Computed values

CuCNS (P63mc) | BEEF-vdW | energy of formation: 0.09 eV per atom